[harmonic transition-state theory on RPBE//rev-vdW-DF2] scission of surface-bound Zn(C2H5)2F into surface-bound Zn(C2H5)F and C2H5 on Mo(110) (remark: a bond is so stretched that an adsorbate may be little more than its pieces; only an estimate, as no saddle converged): log10(kf/s⁻¹) at 200 °C = 10.6, log10(kf/s⁻¹) at 300 °C = 10.8, log10(kf/s⁻¹) at 400 °C = 11.0
[harmonic transition-state theory on rev-vdW-DF2] Rh–ligand bond breaking in Rh(CH3C(CH2)CH3)F5* to produce RhF5* + CH3C(CH2)CH3* on the Al/Rh-terminated RhAl(110) slab (remark: this method missed its lab check on barriers; only an estimate, as no saddle converged): log10(kf/s⁻¹) at 200 °C = 9.8, log10(kf/s⁻¹) at 300 °C = 10.4, log10(kf/s⁻¹) at 400 °C = 10.9, log10 of the reverse rate constant in s⁻¹ at 300 °C, per site at unit coverages = 1.6
[harmonic transition-state theory on rev-vdW-DF2] the reaction AlHI* → AlI* + H* on Al-terminated θ-CuAl2(001) (remark: this method missed its lab check on barriers): log10(kf/s⁻¹) at 200 °C = 7.4, log10(kf/s⁻¹) at 300 °C = 8.4, log10(kf/s⁻¹) at 400 °C = 9.1, log10 of the reverse rate constant in s⁻¹ at 300 °C, per site at unit coverages = 9.6
[harmonic transition-state theory on r2SCAN+rVV10//rev-vdW-DF2] the reaction CH3CH(CH3)OH* → CH3CH(CH2)OH* + H* on Rh(111) precovered with 9.9 CO per nm², 1.01 nm² cell (remark: the same calculation in rev-vdW-DF2 missed its lab check on clean surfaces' barriers; the slab's lower magnetic state isn't used; may be too fast, as any rise to the separated fragments isn't counted): log10(kf/s⁻¹) at 200 °C = 6.1, log10(kf/s⁻¹) at 300 °C = 7.2, log10(kf/s⁻¹) at 400 °C = 8.0
[harmonic transition-state theory on rev-vdW-DF2] surface reaction CH2CCC(ads) + O(ads) → CHCCC(ads) + OH(ads) on Ru(0001) (remark: this method missed its lab check on barriers): lg(kf/s⁻¹) at 200 °C, site-normalised, unit coverages = -3.4, lg(kf/s⁻¹) at 300 °C, site-normalised, unit coverages = -0.4, lg(kf/s⁻¹) at 400 °C, site-normalised, unit coverages = 1.7, log10 of the reverse rate constant in s⁻¹ at 300 °C, per site at unit coverages = 3.9
[harmonic transition-state theory on rev-vdW-DF2] reaction Ir(acac)3* + O* → Ir(CH3C(O)CC(CH3)O)(acac)2* + OH* on Ir(111) precovered with 5.0 O per nm², 1.61 nm² cell, acac: acetylacetonate (remark: this method missed its lab check on clean surfaces' barriers; the barrier may be too high, as the path starts above the reactants' lowest state; may be too fast, as any rise to the separated fragments isn't counted): lg(kf/s⁻¹) at 200 °C, site-normalised, unit coverages = 5.1, lg(kf/s⁻¹) at 300 °C, site-normalised, unit coverages = 6.6, lg(kf/s⁻¹) at 400 °C, site-normalised, unit coverages = 7.7
[harmonic transition-state theory on optB88-vdW//rev-vdW-DF2] reaction Ru(Me-amd)(CO)* → Ru(Me-amd)* + CO* on Al-terminated RuAl(100), Me-amd: N,N'-dimethylacetamidinate (remark: the same calculation in rev-vdW-DF2 missed its lab check on barriers): log10(kf/s⁻¹) at 200 °C = -9.3, log10(kf/s⁻¹) at 300 °C = -5.1, log10(kf/s⁻¹) at 400 °C = -2.2, log10 of the reverse rate constant in s⁻¹ at 300 °C, per site at unit coverages = 12.4
[harmonic transition-state theory on RPBE//rev-vdW-DF2] the reaction CH3N(CH3)CH2CNCH3* → CH3NCCH2* + N(CH3)2* on Si-terminated CoSi2(111): log10(kf/s⁻¹) at 200 °C = 6.9, log10(kf/s⁻¹) at 300 °C = 8.2, log10(kf/s⁻¹) at 400 °C = 9.1, log10 of the reverse rate constant in s⁻¹ at 300 °C, per site at unit coverages = 2.2
[harmonic transition-state theory on RPBE//rev-vdW-DF2] surface dissociation step Al(C2H5)3Cl* + * → Al(C2H5)3* + Cl* on Al/Ni-terminated NiAl(110) (remark: only an estimate, as no saddle converged): log10(kf/s⁻¹) at 200 °C = 9.3, log10(kf/s⁻¹) at 300 °C = 10.1, log10(kf/s⁻¹) at 400 °C = 10.6, log10 of the reverse rate constant in s⁻¹ at 300 °C, per site at unit coverages = 11.1
[harmonic transition-state theory on rev-vdW-DF2] AlH(CH3)Cl* → AlHCl* + CH3* on Al/Sc-terminated Al3Sc(111) (remark: this method missed its lab check on barriers): log10(kf/s⁻¹) at 200 °C = 5.1, log10(kf/s⁻¹) at 300 °C = 6.4, log10(kf/s⁻¹) at 400 °C = 7.3, log10 of the reverse rate constant in s⁻¹ at 300 °C, per site at unit coverages = 7.6, common logarithm of the reaction probability per molecule striking the surface from the gas at 300 °C = 0.0
[harmonic transition-state theory on RPBE//rev-vdW-DF2] WCl4(ads) → WCl3(ads) + Cl(ads) on the W(110) surface (remark: further bonds break past the saddle): log10(kf/s⁻¹) at 200 °C = 12.1, log10(kf/s⁻¹) at 300 °C = 12.2, log10(kf/s⁻¹) at 400 °C = 12.3, log10 of the reverse rate constant in s⁻¹ at 300 °C, per site at unit coverages = 4.9
[harmonic transition-state theory on optB88-vdW//rev-vdW-DF2] SiH2CH3* → SiHCH3* + H* on the Si-terminated Mo5Si3(110) surface (remark: the same calculation in rev-vdW-DF2 missed its lab check on barriers; the barrier may be too low, as DFT didn't follow the whole path): log10(kf/s⁻¹) at 200 °C = 6.3, log10(kf/s⁻¹) at 300 °C = 7.4, log10(kf/s⁻¹) at 400 °C = 8.3, log10 of the reverse rate constant in s⁻¹ at 300 °C, per site at unit coverages = 7.5
[harmonic transition-state theory on RPBE//rev-vdW-DF2] reaction Al(C2H5)3* + TiCpCl3* → Al(C2H5)3Cl* + TiCpCl2* on Al-terminated γ-TiAl(110) (remark: may include the slab's own magnetism; only an estimate, as no saddle converged): lg(kf/s⁻¹) at 200 °C, site-normalised, unit coverages = -1.8, lg(kf/s⁻¹) at 300 °C, site-normalised, unit coverages = 0.4, lg(kf/s⁻¹) at 400 °C, site-normalised, unit coverages = 1.9, log10 of the reverse rate constant in s⁻¹ at 300 °C, per site at unit coverages = -5.6
[harmonic transition-state theory on optB88-vdW//rev-vdW-DF2] reaction W((CH3)3CN)2(N(CH3)2)2* → W(CH3C(CH2)(CH3)N)((CH3)3CN)(N(CH3)2)2* + H* on Si-terminated tetragonal WSi2(112) (remark: the same calculation in rev-vdW-DF2 missed its lab check on barriers): log10(kf/s⁻¹) at 200 °C = -4.4, log10(kf/s⁻¹) at 300 °C = -1.4, log10(kf/s⁻¹) at 400 °C = 0.7, log10 of the reverse rate constant in s⁻¹ at 300 °C, per site at unit coverages = -9.6, common logarithm of the reaction probability per molecule striking the surface from the gas at 300 °C = -0.4
[harmonic transition-state theory on r2SCAN+rVV10//rev-vdW-DF2] surface reaction NH2* + O* ⟶ NH* + OH* on the Ni/Si-terminated NiSi(111) slab (remark: the same calculation in rev-vdW-DF2 missed its lab check on barriers; no saddle was found on the path): lg(kf/s⁻¹) at 200 °C, site-normalised, unit coverages = 4.7, lg(kf/s⁻¹) at 300 °C, site-normalised, unit coverages = 6.0, lg(kf/s⁻¹) at 400 °C, site-normalised, unit coverages = 6.9, log10 of the reverse rate constant in s⁻¹ at 300 °C, per site at unit coverages = 8.9
[harmonic transition-state theory on r2SCAN+rVV10//rev-vdW-DF2] SiCl4* → SiCl3* + Cl* on the Si-terminated NiSi2(111) surface (remark: the same calculation in rev-vdW-DF2 missed its lab check on barriers): log10(kf/s⁻¹) at 200 °C = 4.0, log10(kf/s⁻¹) at 300 °C = 5.4, log10(kf/s⁻¹) at 400 °C = 6.4, log10 of the reverse rate constant in s⁻¹ at 300 °C, per site at unit coverages = -4.8, common logarithm of the reaction probability per molecule striking the surface from the gas at 300 °C = -7.0
[harmonic transition-state theory on r2SCAN+rVV10//rev-vdW-DF2] SiClF3* → SiClF2* + F* on the Si-terminated TaSi2(10-12) surface (remark: the same calculation in rev-vdW-DF2 missed its lab check on barriers; the saddle is mainly another motion than the bond's breaking): log10(kf/s⁻¹) at 200 °C = 5.0, log10(kf/s⁻¹) at 300 °C = 6.2, log10(kf/s⁻¹) at 400 °C = 7.0, log10 of the reverse rate constant in s⁻¹ at 300 °C, per site at unit coverages = 4.3, common logarithm of the reaction probability per molecule striking the surface from the gas at 300 °C = -7.1
[harmonic transition-state theory on RPBE//rev-vdW-DF2] surface dissociation step CH3NCHCH* + * → CH3NCHC* + H* on Co/Si-terminated CoSi(100) (remark: the barrier may be too low, as DFT didn't follow the whole path): log10(kf/s⁻¹) at 200 °C = 6.2, log10(kf/s⁻¹) at 300 °C = 7.4, log10(kf/s⁻¹) at 400 °C = 8.3, log10 of the reverse rate constant in s⁻¹ at 300 °C, per site at unit coverages = 7.7
[harmonic transition-state theory on RPBE//rev-vdW-DF2] Cl loss from Ta(NH)Cl5* to give Ta(NH)Cl4* and Cl* on the N-terminated (10-11) facet of epsilon-TaN: log10(kf/s⁻¹) at 200 °C = 12.4, log10(kf/s⁻¹) at 300 °C = 12.4, log10(kf/s⁻¹) at 400 °C = 12.4
[harmonic transition-state theory on RPBE//rev-vdW-DF2] the reaction SiH3Cl* → SiH2Cl* + H* on Si-terminated tetragonal MoSi2(112) precovered with 14.5 F per nm², 1.24 nm² cell (remark: the surface itself rearranges; the layer has a lower arrangement that the search missed; the layer rearranges into a higher form than its reference, and a lower one may exist; may include a further rebuilding of the surface; the reactant is unbound in this method, so this means little): log10(kf/s⁻¹) at 200 °C = -6.8, log10(kf/s⁻¹) at 300 °C = -3.5, log10(kf/s⁻¹) at 400 °C = -1.1
[harmonic transition-state theory on r2SCAN+rVV10//rev-vdW-DF2] reaction SiCH3(a) → CH3(a) + Si(a) on Mo3Si(110) (Si termination) (remark: the same calculation in rev-vdW-DF2 missed its lab check on barriers): log10(kf/s⁻¹) at 200 °C = 0.3, log10(kf/s⁻¹) at 300 °C = 2.4, log10(kf/s⁻¹) at 400 °C = 3.8, log10 of the reverse rate constant in s⁻¹ at 300 °C, per site at unit coverages = 3.7
[harmonic transition-state theory on RPBE//rev-vdW-DF2] the reaction SiF2I2* → SiF2I* + I* on Si-terminated C54-TiSi2(111) (remark: the reactant is unbound in this method, so this means little): log10(kf/s⁻¹) at 200 °C = 8.7, log10(kf/s⁻¹) at 300 °C = 9.4, log10(kf/s⁻¹) at 400 °C = 9.8
[harmonic transition-state theory on optB88-vdW//rev-vdW-DF2] surface reaction CH3N(C)CH2C(ads) + O(ads) → CH3N(C)CHC(ads) + OH(ads) on Ni(111) (remark: the same calculation in rev-vdW-DF2 missed its lab check on barriers): lg(kf/s⁻¹) at 200 °C, site-normalised, unit coverages = 2.2, lg(kf/s⁻¹) at 300 °C, site-normalised, unit coverages = 4.1, lg(kf/s⁻¹) at 400 °C, site-normalised, unit coverages = 5.4, log10 of the reverse rate constant in s⁻¹ at 300 °C, per site at unit coverages = 5.1
[harmonic transition-state theory on RPBE//rev-vdW-DF2] CH3NH_ads → CH3_ads + NH_ads step on the Ru/Si-terminated surface of CsCl-type RuSi(110): log10(kf/s⁻¹) at 200 °C = -6.8, log10(kf/s⁻¹) at 300 °C = -3.3, log10(kf/s⁻¹) at 400 °C = -0.9, log10 of the reverse rate constant in s⁻¹ at 300 °C, per site at unit coverages = -3.3